{"compound": "wurtzite InSb", "system": "+2.4% uniaxial strain along [1-100]", "method": "GGA-PBE", "energy relative to the unstrained cell [meV/atom]": 3.201, "uniaxial stress, positive in tension [GPa]": 1.227}
{"compound": "ordered Al0.75In0.25", "space_group": "I4/mmm", "system": "+1% biaxial strain in the (001) plane", "method": "RPBE", "remark": "doubtful: the k-mesh, or the interpolation on it, may be too coarse", "energy relative to the unstrained cell [meV/atom]": 0.727, "mean in-plane stress, positive in tension [GPa]": 0.292}
{"compound": "GaAl3As4", "space_group": "Amm2", "system": "+2.4% biaxial strain in the (100) plane, other dimensions held", "method": "GGA-PBEsol", "remark": "doubtful", "energy relative to the unstrained cell [meV/atom]": 13.35}
{"compound": "Ga3AlP4", "space_group": "Amm2", "system": "+2% biaxial strain in the (001) plane, other dimensions held", "method": "GFN1-xTB (tight binding)", "energy relative to the unstrained cell [meV/atom]": 8.215, "mean in-plane stress, positive in tension [GPa]": 2.839}